DFT results

[RPBE ΔSCF on r²SCAN+rVV10 geometries] bare Rh(111), C atom (bonded to 3 C and Ru; C-C 1.43 to 1.49 Å, C-Ru 2.21 Å) of intact adsorbed Ru(EtCp)2, coverage 1.01 per nm² (remark: not checked against measurements; partly dissociated, with a bond stretched by over 18%): core-level C 1s binding-energy shift (relative to C bonded to 3 C and Ru in gaseous Ru(EtCp)2, after adding the adsorbate-free surface's work function) = -0.25 eV
[r²SCAN+rVV10] glassy SiO₂, one Ar atom, at rest in the lowest-energy site of one cell, centered 3.12 Å from the nearest atom of the pristine glass, shortest contact Ar–O 3.15 Å (remark: a learned potential made the glass): Bader charge of Ar = 0.00 e, largest displacement of an atom of the glass = 0.05 Å, strain energy of the glass = 0.00 eV
[r2SCAN meta-GGA] WC (tungsten carbide) [P6̄m2], oxygen trapped by the carbon vacancy, O neighbouring 6 W and 8 C, vacancy creation included, O from H₂O precursor giving off H₂, C removed to its elemental phase (remark: not checked against measurements): solution energy (without zero-point energy) = 0.37 eV, solution energy (with zero-point energy) = 0.15 eV
[r²SCAN-D4/SMD//B3LYP-D4] the aqueous cleavage of the Si-N bond of Si(OH)3-NHSiH3 (a cluster model of silicon nitride) by H3PO4 with H3O⁺, 3 further explicit waters, etchant at 1 mol/L, its parts already together, associative path (remark: this method missed its lab check; ωB97M-V's Si-N barriers are far below those from measured etch rates): Gibbs energy barrier at 25 °C (largest rise from the reactants or any minimum reached first) = 26.5 kJ/mol, log10 of the Eyring rate per bond in s⁻¹ (25 °C, 1 mol/L of preassociated etchant) = 8.1
[r2SCAN meta-GGA] an extra Mo atom in amorphous TaN, relaxed from the largest voids, mean over sites (remark: a learned potential made the glass): Bader charge of Mo (at the easiest hop's saddle) = 0.67 e, Bader volume of Mo (at the easiest hop's saddle) = 15.1 Å³, magnetic moment of Mo (at the easiest hop's saddle) = 0.1 μB, distance from Mo to its nearest atom (at the easiest hop's saddle) = 2.05 Å
[ωB97M-V//PBE0-D3(BJ)] the gas-phase reaction Sn(tBu)Cl3 → SnHCl3 + Me2C=CH2 (remark: not checked against measurements): reaction enthalpy at 298 K = 117.4 kJ/mol, Gibbs energy of reaction at 298 K and 1 bar = 65 kJ/mol, Gibbs energy of reaction at 500 K and 1 bar = 27 kJ/mol, Gibbs energy of reaction at 700 K and 1 bar = -11 kJ/mol
[r2SCAN meta-GGA] tetragonal germanium dioxide, interstitial carbon (Cᵢ) diffusion, path: the lowest for long-range travel, charge +2 (remark: not checked against measurements): migration barrier = 3.16 eV, migration volume (positive if pressure raises the barrier) = 1.3 Å³, slope of the migration barrier with tensile biaxial strain in the (001) plane = 14 meV/%, slope of the migration barrier with tensile strain under uniaxial stress along [100] (minimum over orientations) = 0 meV/%, slope of the migration barrier with tensile strain under uniaxial stress along [100] (maximum over orientations) = 8 meV/%
[PBEsol (partly with r²SCAN force constants) + T-matrix and Boltzmann transport] β-silicon nitride, P_{Si}, charge state +1, free-carrier scattering neglected, defect concentration 1 × 10²⁰ cm⁻³, directionally averaged (remark: the same calculation in r2SCAN missed its lab check on dopants that give free carriers; the defect's scattering is probably a little low; this method makes the pure crystal's conductivity far too high): lattice thermal conductivity at 300 K (with only the defect's force-constant change) = 149 W/(m K)
[r²SCAN+rVV10//rev-vdW-DF2] AlH₂(CH₃)* dissociation into AlH₂* and CH₃* on the Al/Sc-terminated Al₃Sc(111) surface (remark: the same calculation in rev-vdW-DF2 missed its lab check): activation barrier from the adsorbed reactant = 0.89 eV, energy of the transition state relative to the gas-phase reactant = -1.28 eV
[r2SCAN meta-GGA] Hf₀.₅Zr₀.₅O₂:Dy (18.8 cat%) in the monoclinic P21/c phase with compensating V_O on 4.69% of sites, unstressed, disorder represented by a single Hf₁₃Zr₁₃Dy₆O₆₁ quasirandom cell (remark: not checked against measurements; the polar phase is strongly distorted; a more distorted form of the stress-free polar phase is lower): energy relative to the polar Pca21 phase = -21.1 meV per formula unit
[r²SCAN+SOC + Boltzmann transport with a constant relaxation time] Zr₂Ag [I4/mmm], r2SCAN-relaxed structure (remark: the same calculation in r2SCAN missed its lab check on Hall coefficients for a constant mean free path; the mean Hall coefficient's sign depends on the scattering that is assumed): ordinary weak-field Hall coefficient at 295 K (negative if electron-like) (field along a) = 5.06 ×10⁻¹⁰ m³/C, ordinary weak-field Hall coefficient at 295 K (negative if electron-like) (field along c) = 1.16 ×10⁻¹⁰ m³/C, ordinary weak-field Hall coefficient at 295 K (negative if electron-like) (averaged over directions) = 3.76 ×10⁻¹⁰ m³/C
[rev-vdW-DF2//r²SCAN+rVV10] hydroxylated α-Al₂O₃(0001) (15.3 bridging OH per nm²) with adsorbed FNO, adsorbed as the whole molecule, 0.73 per square nanometre (remark: not checked against measurements): adsorption energy (negative if bound) = -0.63 eV
[r²SCAN+SOC + Boltzmann transport with a constant relaxation time] RhP₃ (rhodium triphosphide) [Im3̄], r2SCAN-relaxed structure (remark: the same calculation in r2SCAN missed its lab check on Hall coefficients for a constant mean free path; its Fermi surface is small, so slight doping could change this greatly; the mean Hall coefficient's sign depends on the scattering that is assumed): ordinary weak-field Hall coefficient at 295 K (negative if electron-like) = 390 ×10⁻¹⁰ m³/C
[r²SCAN+rVV10] a free-standing (110) film of 6 cation layers cut from tetragonal (P42/nmc) ZrO2, indexed on a 3.6 × 3.6 × 5.2 Å cell, with 2 NH3 taken up on each face per 26 Å² cell (remark: not checked against measurements; it may have no barrier to the lower form; sensitive to the arrangement of H; only metastable): magnitude of the difference between its faces' vacuum levels = 0.01 eV, change in ionisation energy from the bare film (from the bulk band edge, mean of both faces) = -2.62 eV
[r2SCAN meta-GGA] amorphous InGaZnO₄ with a low mass density of 5.24 g cm⁻³, O vacancy (charge +1; the missing O was bonded to 2 In and 1 Zn; nearest metals In at 2.0 Å, In at 2.0 Å, Zn at 2.2 Å, Zn at 3.1 Å and Ga at 3.1 Å) (remark: not checked against measurements; a learned potential made the glass; this form is never the stable one in HSE06): standard deviation of the whole ESR pattern from In, Ga and H hyperfine splittings = 342.8 mT, standard deviation of the whole ESR pattern from In, Ga and H hyperfine splittings (without the nucleus that adds most) = 102.1 mT, participation ratio of the spin (as a share of a cell of about 170 atoms) = 0.055
[LAK + defect scattering theory] Cu₂Al₃ [P3̄m1], Nᵢ (remark: not checked against measurements): residual resistivity in the dilute limit (averaged over directions) = 25.2 μΩ cm per at.%